DFT results

| compound | system | functional | remark | shortest N-C bond distance [angstrom] | d_max(N–C) [angstrom] | r(N-Zr) [angstrom] | height above the topmost non-hydrogen atom of the adsorbate-free surface [angstrom] |
|---|---|---|---|---|---|---|---|
| hydroxylated wurtzite ZnO(10-10), with 3.0 terminal OH, 3.0 bridging OH and 3.0 H2O per nm² | N atom (in C6H18N3Zr; bonded to 2 C and Zr; one of 3 alike) of the adsorbed product of the step O-H* + Zr(NMe2)4 → O-Zr(NMe2)3* + HNMe2, coverage 0.75 per nm² | r2SCAN+rVV10 | the product may have lower forms | 1.44 | 1.45 | 2.08 | 2.7 |